individual P atom on an uncovered ZrN(100) substrate; r2SCAN+rVV10 (remark: the program warned about an electronic state); nearest-neighbour distance to Zr at the saddle point for the most facile hop 2.61 angstrom; elevation above the unadsorbed surface's outermost atom at the activated state of the easiest hop 2.15 angstrom; Bader charge at the transition state for the most favourable hop -1.03 e; absolute Hirshfeld spin moment of the adatom at the saddle point of the easiest hop 0.62 Bohr magnetons